First-principles data

amorphous InGaZnO4 (cooled at 270 K/ps), Zn atom (bonded to 3 O at 1.90 to 1.97 Å), defect-free, quenched sample 8 / HSE06 on r2SCAN geometries (remark: such values missed their lab check; a learned potential made the glass) / C_Q (e²qQ/h) of ⁶⁷Zn: 46.4 MHz